DFT results

Compound & Case & Method & Remark & Result \\
\hline
clean hexagonal La$_{2}$O$_{3}$(0001) & N atom (bonded to 2 H and C, and to La of the surface; donating 2 H bonds to O) of intact adsorbed aniline, adsorption density 0.83 nm⁻² & PBEsol ΔSCF on r2SCAN+rVV10 geometries & its lab check passed, but had no case like this; a little less sure, as it converged slowly & BE(N 1s) relative to E$_{vac}$ of the surface prior to adsorption (single-line experimental calibration) 404.06 eV \\
gaseous PtCp(OH)3 & - & PBE0-D3(BJ)//ωB97X-D3(BJ) & - & singlet–triplet splitting E(T) − E(S) 24.2 kJ/mol \\